Relaxed structures from a DFT study of Si on Al's site near the interface of amorphous Al2O3 on amorphous SiO2

They can include metastable forms and reference structures, such as a clean host or a free molecule. Learned potentials proposed many of the starting structures, and made any amorphous part.

A periodic cell (Al51O148Si36, net moment 1 μB), relaxed in r2SCAN:
235
Lattice="11 0 0 0 11 0 0 0 24.3453" pbc="T T T"
O 3.553 1.298 0.02
Al 2.395 2.614 0.018
O 3.749 9.357 0.058
O 0.75 1.977 0.24
Si 6.946 7.468 0.259
Si 8.841 5.364 0.418
O 3.108 6.072 0.406
Al 5.989 4.815 0.606
Al 10.398 2.961 0.797
O 1.675 10.492 0.827
Al 0.1 0.429 1.024
Al 9.784 8.022 1.084
O 7.655 4.466 1.196
O 7.93 8.408 1.19
Al 3.42 10.832 1.237
O 9.499 1.517 1.255
O 5.984 6.575 1.27
O 1.723 8.105 1.535
O 5.114 0.412 1.622
O 9.459 6.256 1.649
O 2.693 3.278 1.663
Al 2.368 6.534 1.886
O 5.417 4.141 2.117
O 10.825 3.558 2.416
O 10.439 8.75 2.496
Al 8.465 1.272 2.63
O 7.429 10.869 2.636
O 1.164 5.523 2.66
Al 1.232 9.511 2.714
O 0.372 0.17 2.799
Al 4.022 3.445 2.785
Al 7.4 9.152 2.817
Al 10.314 5.277 2.886
O 3.122 10.062 2.869
O 7.061 2.342 3.041
Al 1.52 3.725 2.957
Al 7.157 4.176 2.999
Al 5.403 6.798 2.957
Al 5.878 0.958 3.134
O 5.702 8.55 3.124
O 3.647 6.683 3.217
O 4.362 1.984 3.716
O 8.754 4.492 3.709
O 1.702 2.124 3.925
O 2.99 4.275 3.974
O 6.327 5.651 3.967
O 8.349 8.35 4.021
Al 4.415 9.59 3.961
O 9.299 1.253 4.142
Al 10.243 8.112 4.221
Al 0.123 1.21 4.292
O 10.243 6.357 4.253
O 1.044 8.671 4.325
O 5.604 10.829 4.524
Al 3.155 5.833 4.771
Si 3.089 1.945 4.906
Al 9.178 5.277 5.288
O 3.708 8.733 5.361
O 2.923 0.462 5.549
O 10.754 2.688 5.48
O 0.178 10.896 5.576
Al 8.987 2.077 5.675
Al 1.981 8.369 5.747
Al 6.226 5.982 5.817
Al 7.959 8.222 5.784
O 4.428 5.702 5.91
O 1.967 6.604 5.899
Al 6.599 0.084 6.049
O 8.052 6.398 6.044
O 8.012 10.023 6.034
O 6.154 7.797 6.108
O 9.879 8.364 6.088
O 7.051 1.785 6.163
O 8.629 3.737 6.275
Al 1.597 0.053 6.598
O 10.457 5.43 6.586
Al 9.729 10.28 6.561
Al 4.802 8.717 6.762
Al 10.744 3.698 6.917
O 9.377 1.038 7.029
O 6.163 4.625 7.039
Al 7.192 3.249 7.197
O 1.823 9.393 7.242
O 5.66 10.19 7.179
O 3.736 2.958 7.304
O 1.372 4.077 7.458
Al 4.386 4.591 7.518
Al 1.604 5.821 7.515
Al 9.8 6.788 7.61
O 1.238 1.273 7.788
Al 2.265 2.716 8.198
O 3.206 5.792 8.286
O 10.22 10.24 8.299
O 0.442 6.888 8.416
O 8.696 8.003 8.416
O 4.126 8.789 8.389
Al 10.507 1.123 8.453
O 10.206 2.963 8.462
O 8.922 5.603 8.764
Al 2.545 9.303 8.946
Al 5.818 9.667 8.937
O 7.483 3.252 8.963
O 4.673 4.202 9.34
Al 8.937 9.531 9.317
O 7.421 10.441 9.287
Al 9.125 3.96 9.404
Al 7.752 6.81 9.45
O 6.281 8.016 9.592
O 5.143 0.156 9.704
O 2.503 10.759 9.95
O 1.998 2.693 9.959
Al 6.211 3.931 10.045
Al 3.473 5.265 10.086
Al 0.757 6.849 10.182
O 2.114 8.044 10.193
O 10.905 0.916 10.26
O 1.659 5.341 10.3
O 6.651 5.595 10.346
Al 6.742 0.697 10.505
Al 1.66 1.161 10.82
O 8.37 1.253 10.932
O 9.486 9.83 10.937
O 9.835 4.112 10.978
O 4.231 6.654 11.02
O 8.142 7.356 11.074
Al 4.115 10.764 11.078
O 6.068 2.532 11.171
Al 6.083 7.148 11.2
Si 9.672 0.375 11.275
Al 1.492 3.887 11.396
O 10.677 7.384 11.372
Si 3.154 7.811 11.507
O 3.962 9.146 11.674
O 3.303 4.104 11.763
O 5.88 10.97 11.944
O 3.094 0.819 12.093
O 0.978 2.293 12.224
Si 9.3 7.292 12.196
O 7.668 4.021 12.456
Si 9.253 4.353 12.477
Si 6.505 2.977 12.718
O 2.268 7.254 12.715
O 10.152 0.635 12.798
O 0.936 4.885 12.754
O 6.21 7.762 12.827
O 9.322 5.865 12.982
Si 3.725 3.965 13.341
Si 10.812 2.007 13.367
O 5.334 3.86 13.4
O 8.799 8.31 13.366
Si 6.149 0.227 13.523
O 9.838 3.261 13.495
O 6.885 1.683 13.608
Si 1.744 5.963 13.6
Si 3.268 1.002 13.729
Si 7.244 8.425 13.871
O 3.164 2.587 14.021
O 6.987 10.028 14.146
O 4.685 0.391 14.193
O 3.112 5.225 14.159
O 2.157 0.13 14.506
O 0.798 6.559 14.756
O 0.225 1.733 14.897
O 7.054 7.738 15.324
Si 1.074 0.581 15.628
Si 0.051 6.501 16.173
O 0.178 10.366 16.161
O 9.826 5.438 16.309
O 10.415 7.948 16.523
O 1.845 1.207 16.884
Si 6.87 7.782 16.916
O 1.164 6.1 17.263
O 5.428 7.16 17.328
Si 10.703 9.324 17.303
O 7.069 9.352 17.42
O 8.24 1.105 17.598
Si 8.891 5.45 17.643
O 7.846 6.668 17.57
O 8.256 3.938 17.794
O 1.506 3.567 17.902
O 3.156 8.074 17.918
O 9.441 9.88 18.13
Si 7.976 10.535 18.132
Si 1.767 2.024 18.253
Si 1.844 5.097 18.308
O 3.431 5.46 18.26
Si 4.206 6.902 18.323
Si 8.051 2.488 18.503
O 0.775 9.059 18.467
O 9.808 5.895 18.904
O 3.194 1.906 19.008
O 6.521 2.281 19.046
Si 2.26 8.863 18.994
O 2.909 10.302 19.244
O 0.692 1.292 19.274
O 7.295 10.816 19.598
O 9.046 2.482 19.823
O 1.172 5.287 19.784
O 4.651 7.063 19.895
Si 3.344 0.636 20.004
Si 6.349 1.051 20.105
Si 10.677 5.727 20.249
O 4.877 0.492 20.363
O 2.281 7.98 20.354
Si 0.758 1.21 20.921
O 9.782 4.709 21.13
Si 3.623 7.451 21.098
Si 9.684 3.123 21.184
O 10.839 6.967 21.24
O 2.323 0.891 21.269
O 0.224 2.652 21.4
O 6.721 1.698 21.511
O 10.817 0.189 21.744
O 4.219 8.748 21.878
O 3.36 6.237 22.119
O 9.626 8.991 22.145
O 8.834 2.725 22.507
Si 10.794 7.911 22.522
Si 7.655 1.656 22.794
Si 9.781 10.459 22.772
O 8.367 0.211 22.889
O 1.249 8.54 22.867
Si 4.895 9.317 23.2
O 5.515 10.763 23.155
O 2.584 3.921 23.268
Si 3.493 5.24 23.403
O 5.054 4.774 23.557
O 6.066 8.259 23.585
O 7.819 6.301 23.873
O 10.3 7.294 23.943
O 6.729 2.047 24.075
O 9.927 4.352 24.241
Al 5.325 1.05 24.281
Al 1.992 8.932 24.341
O 10.285 10.233 24.317

A periodic cell (Al51O148Si36, charge +1), relaxed in r2SCAN:
235
Lattice="11 0 0 0 11 0 0 0 24.3453" pbc="T T T"
Al 5.345 1.11 0.007
O 3.568 1.28 -0.001
Al 2.026 8.951 0.004
Al 2.454 2.624 0.099
O 3.785 9.379 0.133
O 10.282 10.187 0.096
O 0.808 1.99 0.304
Si 6.998 7.433 0.255
Si 8.952 5.412 0.444
O 3.191 6.112 0.445
Al 6.093 4.729 0.59
Al 10.486 2.986 0.893
O 1.694 10.499 0.862
Al 9.846 8.195 1.019
Al 0.147 0.456 1.086
O 7.763 4.476 1.22
O 7.96 8.429 1.162
O 9.565 1.541 1.315
O 6.069 6.522 1.277
Al 3.435 10.875 1.27
O 1.709 8.117 1.538
O 9.565 6.325 1.662
O 5.057 0.625 1.754
O 2.78 3.166 1.814
Al 2.41 6.574 1.889
O 5.496 4.078 2.119
O 10.946 3.551 2.523
O 10.445 8.869 2.506
O 7.427 10.88 2.639
Al 8.508 1.254 2.658
O 1.271 5.533 2.726
Al 1.276 9.555 2.724
Al 7.43 9.152 2.786
O 0.532 0.289 2.856
Al 4.129 3.434 2.906
Al 10.405 5.314 2.888
Al 5.457 6.794 2.923
O 3.153 10.076 2.892
Al 7.234 4.18 2.993
O 7.14 2.35 3.12
Al 1.63 3.741 3.084
O 5.734 8.549 3.091
Al 5.933 0.995 3.245
O 3.699 6.738 3.198
O 8.827 4.512 3.695
Al 4.452 9.557 3.945
O 6.364 5.643 3.961
O 8.353 8.32 3.992
O 4.505 2.148 4.087
O 3.105 4.326 4.061
O 9.362 1.181 4.155
Al 10.26 8.137 4.189
O 1.85 2.246 4.271
O 10.302 6.378 4.27
O 1.069 8.678 4.304
Al 0.204 1.256 4.36
O 5.614 10.799 4.543
Al 3.163 5.941 4.732
Si 3.234 2.06 5.207
Al 9.228 5.278 5.264
O 3.7 8.721 5.342
O 10.731 2.691 5.486
Al 8.983 2.043 5.643
O 0.258 10.901 5.588
Al 1.964 8.369 5.74
O 3.063 0.57 5.792
Al 6.263 5.987 5.776
Al 7.993 8.222 5.756
O 4.438 5.839 5.888
O 1.937 6.603 5.875
O 9.893 8.405 6.033
O 8.02 10.008 6.029
Al 6.601 0.034 6.067
O 7.044 1.743 6.135
O 8.103 6.382 6.075
O 6.194 7.788 6.078
O 8.628 3.72 6.245
Al 9.758 10.262 6.514
Al 1.645 0.031 6.636
O 3.478 2.976 6.629
O 10.476 5.393 6.602
Al 4.8 8.657 6.734
Al 10.684 3.65 6.945
O 6.085 4.535 6.907
O 9.387 1.01 6.994
Al 7.19 3.219 7.127
O 1.818 9.363 7.24
O 5.631 10.139 7.162
Al 4.3 4.635 7.299
O 1.328 4.039 7.487
Al 1.486 5.804 7.459
Al 9.706 6.686 7.642
O 1.216 1.26 7.788
Al 2.207 2.692 8.18
O 3.139 5.737 8.195
O 10.188 10.196 8.267
Al 10.471 1.068 8.448
O 0.355 6.854 8.401
O 8.633 7.923 8.425
O 4.11 8.71 8.361
O 10.146 2.904 8.472
O 8.818 5.5 8.757
O 7.404 3.178 8.889
Al 2.533 9.245 8.932
Al 5.772 9.624 8.916
O 4.423 3.888 9.031
Al 8.878 9.495 9.247
O 7.375 10.427 9.205
Al 9.051 3.868 9.435
Al 7.629 6.719 9.412
O 5.085 0.124 9.645
O 6.265 8.01 9.623
Al 6.011 3.809 9.831
O 1.956 2.622 9.922
O 2.47 10.716 9.909
Al 3.387 5.165 9.986
O 6.333 5.506 10.084
O 2.029 7.995 10.144
O 10.865 0.829 10.242
O 1.583 5.283 10.231
Al 0.674 6.797 10.159
Al 6.699 0.665 10.429
Al 1.618 1.091 10.81
O 8.334 1.219 10.87
O 9.923 4.061 10.943
O 4.129 6.575 10.938
O 9.367 9.761 10.89
O 5.974 2.482 11.036
Al 4.082 10.719 11.045
O 7.971 6.982 11.115
Si 9.61 0.298 11.24
Al 5.972 7.061 11.169
Al 1.396 3.84 11.348
O 10.515 7.294 11.287
Si 3.081 7.754 11.441
O 3.272 4.061 11.629
O 3.921 9.074 11.569
O 5.835 10.94 11.871
O 3.044 0.744 12.079
O 0.93 2.229 12.193
O 7.679 3.969 12.192
Si 9.187 7.136 12.178
Si 9.261 4.271 12.426
Si 6.49 2.971 12.551
O 2.17 7.228 12.642
O 0.922 4.826 12.734
O 10.108 0.54 12.759
O 6.088 7.736 12.779
O 9.329 5.75 13.02
O 5.351 3.904 13.217
Si 3.735 3.969 13.208
Si 10.764 1.912 13.337
O 8.684 8.207 13.284
Si 6.14 0.227 13.442
O 9.753 3.142 13.442
O 6.865 1.693 13.465
Si 1.723 5.929 13.559
Si 3.269 1.001 13.705
Si 7.143 8.395 13.81
O 3.199 2.6 13.914
O 3.142 5.232 14.029
O 6.98 10.019 14.041
O 4.696 0.398 14.142
O 2.196 0.175 14.569
O 0.814 6.509 14.745
O 0.176 1.665 14.865
O 6.947 7.762 15.283
Si 1.071 0.591 15.664
Si 0.079 6.49 16.173
O 0.242 10.33 16.189
O 9.873 5.407 16.319
O 10.429 7.937 16.5
O 1.749 1.288 16.931
Si 6.868 7.812 16.886
O 1.212 6.144 17.259
Si 10.723 9.294 17.317
O 5.449 7.206 17.379
O 7.105 9.382 17.371
O 7.869 6.686 17.475
O 8.268 1.135 17.639
Si 8.897 5.463 17.623
O 8.245 3.961 17.808
O 1.535 3.637 17.97
O 3.212 8.174 18.003
O 9.464 9.888 18.123
Si 8.001 10.548 18.127
Si 1.754 2.087 18.314
Si 1.87 5.172 18.348
O 3.453 5.544 18.336
Si 4.242 6.979 18.394
Si 8.059 2.518 18.54
O 0.764 8.986 18.501
O 9.794 5.944 18.887
O 3.207 1.925 19.008
O 6.541 2.284 19.107
Si 2.246 8.892 19.071
O 0.694 1.4 19.384
O 2.775 10.367 19.372
O 7.296 10.794 19.589
O 1.167 5.39 19.805
O 9.054 2.558 19.86
O 4.707 7.137 19.962
Si 3.333 0.697 20.055
Si 6.357 1.02 20.123
Si 10.665 5.83 20.234
O 4.871 0.478 20.363
O 2.311 7.994 20.42
Si 0.782 1.316 21.031
O 9.801 4.82 21.146
Si 9.652 3.24 21.218
O 10.793 7.112 21.181
Si 3.666 7.501 21.16
O 2.367 1.057 21.342
O 0.158 2.716 21.526
O 6.728 1.585 21.566
O 10.934 0.241 21.906
O 4.223 8.816 21.956
O 3.413 6.271 22.171
O 9.614 9.1 22.203
O 8.7 2.946 22.502
Si 10.785 7.989 22.508
Si 7.654 1.769 22.835
O 1.244 8.601 22.885
Si 9.829 10.537 22.873
O 8.499 0.41 23.051
Si 4.946 9.323 23.283
O 2.63 3.955 23.384
Si 3.56 5.268 23.447
O 5.638 10.739 23.351
O 5.112 4.781 23.573
O 6.067 8.193 23.599
O 7.892 6.282 23.876
O 10.3 7.33 23.917
O 6.697 2.173 24.102
O 10.048 4.374 24.325

A periodic cell (Al51O148Si36, charge -1), relaxed in r2SCAN:
235
Lattice="11 0 0 0 11 0 0 0 24.3453" pbc="T T T"
O 3.528 1.319 0.006
Al 2.376 2.638 0.045
Al 1.972 8.92 -0.002
O 3.725 9.36 0.039
O 0.726 2.005 0.252
Si 6.885 7.479 0.32
O 3.062 6.096 0.389
Si 8.72 5.314 0.451
Al 5.849 4.856 0.719
Al 10.345 2.951 0.796
O 1.647 10.499 0.774
Al 0.074 0.425 0.984
Al 9.704 7.932 1.143
O 9.453 1.51 1.249
O 7.53 4.463 1.235
Al 3.389 10.831 1.222
O 5.896 6.609 1.323
O 7.882 8.392 1.257
O 1.704 8.091 1.529
O 5.074 0.443 1.625
O 2.689 3.33 1.671
O 9.391 6.196 1.66
Al 2.337 6.516 1.899
O 5.34 4.151 2.23
O 10.765 3.546 2.412
O 10.425 8.676 2.498
Al 8.428 1.273 2.636
O 1.113 5.498 2.627
O 7.391 10.877 2.641
Al 1.2 9.477 2.703
O 0.272 0.093 2.752
O 3.066 10.025 2.8
Al 3.951 3.42 2.888
Al 10.279 5.253 2.898
Al 7.313 9.167 2.898
Al 1.467 3.691 2.955
Al 5.348 6.887 3.042
O 7.027 2.349 3.066
Al 7.097 4.187 3.055
Al 5.841 0.967 3.154
O 3.601 6.616 3.237
O 5.643 8.605 3.207
O 1.661 2.012 3.748
O 8.715 4.487 3.729
O 4.307 1.956 3.774
O 6.323 5.705 4.001
O 9.272 1.25 4.147
O 2.876 4.232 4.057
O 8.342 8.379 4.064
Al 0.094 1.184 4.228
Al 10.236 8.093 4.233
Al 4.149 9.858 4.186
O 10.229 6.336 4.264
O 1.04 8.648 4.329
O 5.623 10.866 4.568
Al 3.14 5.799 4.812
Si 2.941 1.775 4.935
O 2.999 0.049 5.17
Al 9.185 5.248 5.313
O 10.755 2.725 5.418
O 3.72 8.604 5.403
O 0.216 10.919 5.55
Al 8.999 2.093 5.681
Al 6.249 5.993 5.846
Al 7.981 8.232 5.832
Al 1.968 8.357 5.767
O 4.442 5.669 5.931
O 1.956 6.591 5.928
Al 6.616 0.084 6.075
O 8.106 6.408 6.081
O 9.917 8.365 6.1
O 8.042 10.032 6.093
O 7.075 1.777 6.222
O 6.194 7.778 6.198
O 8.609 3.739 6.278
Al 1.717 0.119 6.473
O 10.487 5.398 6.602
Al 9.783 10.291 6.56
Al 4.809 8.67 6.792
Al 10.849 3.678 6.886
O 9.448 1.054 7.019
O 6.218 4.684 7.103
Al 7.188 3.258 7.22
O 1.851 9.448 7.221
O 5.653 10.173 7.181
O 1.473 4.059 7.42
O 3.923 2.973 7.474
Al 1.634 5.812 7.534
Al 4.446 4.63 7.583
Al 9.813 6.783 7.588
O 1.321 1.223 7.8
Al 2.368 2.683 8.149
O 3.23 5.826 8.315
O 10.245 10.244 8.306
Al 10.583 1.115 8.432
O 10.279 2.973 8.437
O 0.461 6.892 8.414
O 8.715 8.011 8.405
O 4.132 8.797 8.423
O 8.961 5.62 8.782
Al 2.542 9.34 8.925
Al 5.83 9.667 8.937
O 7.526 3.268 8.986
Al 8.961 9.534 9.316
O 7.437 10.434 9.298
Al 9.182 3.963 9.371
O 4.76 4.328 9.418
Al 7.791 6.828 9.46
O 6.291 8.009 9.589
O 5.167 0.159 9.711
O 2.03 2.715 9.934
O 2.529 10.772 9.968
Al 6.283 3.967 10.088
Al 3.496 5.311 10.105
Al 0.778 6.876 10.175
O 2.128 8.079 10.202
O 10.935 0.941 10.254
O 1.68 5.37 10.308
O 6.746 5.622 10.425
Al 6.766 0.696 10.505
Al 1.692 1.192 10.797
O 8.388 1.258 10.936
O 9.531 9.85 10.931
O 9.852 4.098 10.969
O 4.25 6.694 11.047
O 8.192 7.456 11.055
Al 4.128 10.775 11.075
O 6.092 2.54 11.185
Al 6.103 7.169 11.202
Si 9.703 0.395 11.262
Al 1.517 3.901 11.377
O 10.722 7.404 11.392
Si 3.161 7.847 11.521
O 3.961 9.179 11.727
O 3.317 4.12 11.777
O 5.909 10.972 11.951
O 3.137 0.862 12.084
O 1.009 2.311 12.216
Si 9.33 7.326 12.187
O 7.691 4.01 12.483
Si 9.27 4.361 12.461
Si 6.519 2.976 12.732
O 0.952 4.895 12.745
O 2.283 7.269 12.729
O 10.176 0.659 12.789
O 6.248 7.772 12.831
O 9.318 5.881 12.943
Si 3.737 3.972 13.349
Si 10.841 2.029 13.354
O 5.348 3.863 13.415
O 8.835 8.322 13.384
Si 6.167 0.227 13.528
O 9.876 3.289 13.494
O 6.895 1.685 13.63
Si 1.755 5.97 13.594
Si 3.291 1.013 13.717
Si 7.277 8.433 13.877
O 3.182 2.593 14.037
O 4.7 0.389 14.197
O 3.118 5.231 14.17
O 7.007 10.033 14.162
O 2.167 0.128 14.468
O 0.803 6.557 14.755
O 0.246 1.745 14.887
O 7.08 7.74 15.33
Si 1.102 0.588 15.601
Si 0.056 6.513 16.17
O 0.208 10.382 16.16
O 9.827 5.455 16.317
O 10.424 7.966 16.508
O 1.904 1.218 16.837
Si 6.876 7.786 16.918
O 1.161 6.115 17.269
O 5.43 7.161 17.317
Si 10.713 9.339 17.293
O 7.067 9.356 17.422
O 8.231 1.112 17.563
O 7.848 6.678 17.585
Si 8.898 5.462 17.654
O 8.261 3.949 17.788
O 1.526 3.574 17.858
O 3.152 8.064 17.899
O 9.445 9.898 18.107
Si 7.977 10.548 18.118
Si 1.795 2.031 18.206
Si 1.843 5.098 18.299
O 3.432 5.458 18.252
Si 4.208 6.9 18.314
Si 8.046 2.489 18.478
O 0.774 9.058 18.464
O 9.812 5.906 18.917
O 3.208 1.909 18.984
O 6.512 2.289 19.008
Si 2.264 8.858 18.98
O 0.702 1.296 19.197
O 2.925 10.297 19.193
O 7.303 10.84 19.583
O 9.04 2.454 19.792
O 1.165 5.258 19.775
O 4.652 7.063 19.882
Si 3.347 0.628 19.97
Si 6.343 1.071 20.085
O 4.879 0.484 20.33
Si 10.675 5.699 20.266
O 2.288 7.979 20.341
Si 0.747 1.195 20.844
O 9.756 4.668 21.106
Si 3.627 7.446 21.095
O 2.304 0.861 21.215
Si 9.683 3.081 21.161
O 0.236 2.639 21.34
O 10.857 6.898 21.297
O 6.689 1.752 21.481
O 10.756 0.173 21.589
O 4.232 8.738 21.866
O 3.373 6.219 22.101
O 9.644 8.962 22.083
O 8.86 2.639 22.48
Si 10.789 7.897 22.545
O 8.302 0.142 22.738
Si 9.755 10.454 22.668
Si 7.636 1.611 22.756
O 1.255 8.508 22.86
O 5.474 10.781 23.137
Si 4.878 9.326 23.202
O 2.53 3.932 23.264
Si 3.452 5.24 23.41
O 5.002 4.747 23.617
O 6.051 8.284 23.615
O 7.759 6.316 23.922
O 10.268 7.338 23.973
O 6.748 1.992 24.058
O 9.794 4.314 24.237
O 10.28 10.332 24.192
Al 5.303 1.059 24.288

A periodic cell (Al51O148Si36, charge +1), relaxed in HSE06:
235
Lattice="11 0 0 0 11 0 0 0 24.3453" pbc="T T T"
Al 5.351 1.091 0.01
O 3.575 1.265 0.019
Al 2.016 8.945 0.023
O 10.349 10.326 0.001
Al 2.473 2.619 0.117
O 3.781 9.368 0.143
O 0.832 1.997 0.339
Si 6.995 7.398 0.278
Si 8.917 5.337 0.448
O 3.185 6.096 0.451
Al 6.069 4.703 0.613
Al 10.5 2.969 0.918
O 1.708 10.481 0.907
Al 0.165 0.461 1.089
Al 9.824 8.028 1.095
O 7.738 4.434 1.235
O 7.965 8.369 1.199
O 9.576 1.543 1.349
O 6.066 6.489 1.297
Al 3.449 10.855 1.285
O 1.721 8.098 1.553
O 9.568 6.246 1.656
O 5.067 0.613 1.762
O 2.792 3.164 1.833
Al 2.417 6.554 1.899
O 5.493 4.054 2.147
O 10.956 3.544 2.541
O 10.447 8.827 2.495
O 7.431 10.862 2.642
Al 8.513 1.235 2.673
O 1.278 5.519 2.746
Al 1.283 9.545 2.72
Al 7.432 9.137 2.8
O 0.522 0.266 2.869
Al 4.128 3.414 2.937
Al 10.412 5.279 2.912
Al 5.46 6.773 2.941
O 3.169 10.059 2.906
Al 7.225 4.156 3.012
O 7.141 2.327 3.138
Al 1.64 3.728 3.099
O 5.741 8.527 3.106
O 3.705 6.712 3.211
Al 5.941 0.973 3.251
O 8.821 4.495 3.704
O 6.364 5.623 3.974
O 8.364 8.323 4.006
Al 4.463 9.542 3.954
O 4.498 2.131 4.111
O 3.105 4.307 4.089
O 9.357 1.157 4.172
Al 10.263 8.13 4.202
O 1.845 2.236 4.282
O 10.287 6.37 4.264
O 1.063 8.676 4.31
Al 0.198 1.236 4.371
O 5.625 10.783 4.551
Al 3.166 5.927 4.746
Si 3.224 2.054 5.223
Al 9.214 5.277 5.266
O 3.705 8.713 5.349
O 10.722 2.675 5.488
O 0.253 10.887 5.602
Al 8.982 2.028 5.652
Al 1.968 8.367 5.742
O 3.05 0.57 5.812
Al 6.259 5.978 5.784
Al 7.994 8.211 5.766
O 4.438 5.83 5.904
O 1.941 6.601 5.881
O 9.892 8.388 6.045
O 8.023 9.994 6.04
Al 6.611 0.024 6.076
O 7.051 1.732 6.144
O 8.089 6.373 6.072
O 6.193 7.78 6.081
O 8.633 3.709 6.253
Al 9.755 10.253 6.525
Al 1.636 0.023 6.65
O 3.462 2.969 6.649
O 10.466 5.394 6.593
Al 4.807 8.656 6.739
Al 10.658 3.648 6.938
O 6.082 4.515 6.896
O 9.38 0.999 7.002
Al 7.192 3.209 7.132
O 1.827 9.356 7.246
O 5.641 10.133 7.171
Al 4.305 4.619 7.31
O 1.304 4.033 7.475
Al 1.485 5.792 7.459
Al 9.716 6.689 7.642
O 1.203 1.253 7.795
Al 2.177 2.692 8.17
O 3.13 5.705 8.193
O 10.185 10.193 8.272
Al 10.464 1.065 8.448
O 0.36 6.835 8.407
O 8.643 7.922 8.422
O 4.117 8.707 8.361
O 10.138 2.9 8.47
O 8.821 5.504 8.744
O 7.408 3.184 8.89
Al 2.544 9.239 8.937
Al 5.777 9.611 8.924
O 4.457 3.91 9.048
O 7.375 10.406 9.224
Al 8.883 9.488 9.254
Al 9.047 3.875 9.423
Al 7.644 6.721 9.411
O 6.267 7.99 9.607
O 5.093 0.111 9.652
O 1.977 2.622 9.916
Al 6.033 3.815 9.852
O 2.475 10.712 9.909
Al 3.394 5.154 9.984
O 6.372 5.504 10.108
O 2.039 7.983 10.14
O 10.87 0.83 10.235
O 1.594 5.274 10.236
Al 0.685 6.786 10.165
Al 6.7 0.648 10.442
Al 1.623 1.091 10.799
O 8.335 1.201 10.865
O 9.88 4.07 10.939
O 4.141 6.564 10.925
O 9.389 9.758 10.887
O 5.991 2.484 11.049
Al 4.081 10.712 11.045
O 7.992 7.015 11.103
Si 9.618 0.295 11.232
Al 5.987 7.055 11.159
O 10.533 7.295 11.293
Al 1.429 3.836 11.359
Si 3.096 7.74 11.431
O 3.931 9.061 11.548
O 3.284 4.058 11.64
O 5.823 10.943 11.879
O 3.04 0.731 12.078
O 0.934 2.231 12.177
O 7.666 3.972 12.242
Si 9.199 7.144 12.175
Si 9.248 4.275 12.427
Si 6.487 2.962 12.572
O 2.194 7.216 12.636
O 10.115 0.546 12.745
O 0.934 4.825 12.731
O 6.097 7.723 12.767
O 9.33 5.755 13.009
O 5.343 3.881 13.242
Si 3.732 3.959 13.223
Si 10.768 1.916 13.321
O 8.685 8.204 13.285
Si 6.132 0.22 13.448
O 9.768 3.149 13.431
O 6.861 1.68 13.478
Si 1.73 5.927 13.559
Si 3.266 0.991 13.703
Si 7.142 8.386 13.801
O 3.189 2.588 13.91
O 3.138 5.221 14.04
O 6.973 10.009 14.029
O 4.691 0.392 14.147
O 2.196 0.168 14.566
O 0.813 6.519 14.73
O 0.175 1.658 14.844
O 6.93 7.764 15.271
Si 1.077 0.606 15.657
Si 0.077 6.522 16.158
O 0.274 10.349 16.215
O 9.878 5.436 16.318
O 10.427 7.97 16.474
O 1.754 1.348 16.894
Si 6.867 7.836 16.873
O 1.217 6.201 17.241
Si 10.729 9.307 17.319
O 7.124 9.404 17.338
O 5.448 7.257 17.386
O 7.856 6.701 17.454
O 8.257 1.159 17.611
Si 8.893 5.491 17.613
O 8.242 3.988 17.791
O 1.577 3.701 17.922
O 3.24 8.252 18.04
O 9.471 9.921 18.109
Si 8.005 10.573 18.101
Si 1.774 2.153 18.268
Si 1.872 5.231 18.328
O 3.449 5.612 18.33
Si 4.249 7.034 18.406
Si 8.045 2.54 18.512
O 0.755 8.959 18.505
O 9.779 5.995 18.875
O 3.224 1.953 18.951
O 6.529 2.301 19.08
Si 2.231 8.922 19.097
O 0.701 1.517 19.343
O 2.675 10.419 19.409
O 7.285 10.815 19.552
O 9.034 2.578 19.829
O 1.148 5.428 19.774
Si 3.311 0.748 20.024
O 4.717 7.148 19.974
Si 6.333 1.029 20.082
Si 10.652 5.871 20.219
O 4.848 0.47 20.287
O 2.327 8.011 20.434
Si 0.775 1.382 20.981
O 9.785 4.846 21.105
Si 9.603 3.274 21.188
O 10.785 7.125 21.202
Si 3.675 7.496 21.17
O 2.367 1.176 21.303
O 6.659 1.57 21.543
O 0.087 2.727 21.54
O 10.956 0.235 21.772
O 4.242 8.793 21.98
O 3.42 6.258 22.172
O 9.626 9.135 22.2
O 8.59 3.033 22.431
Si 10.775 8.017 22.523
Si 7.62 1.797 22.78
Si 9.869 10.601 22.807
O 8.541 0.489 22.948
O 1.245 8.59 22.905
Si 4.951 9.303 23.307
O 2.639 3.943 23.397
O 5.648 10.712 23.375
Si 3.559 5.26 23.451
O 5.109 4.776 23.589
O 6.07 8.178 23.64
O 7.887 6.247 23.899
O 10.285 7.35 23.925
O 6.682 2.163 24.074
O 10.018 4.317 24.322
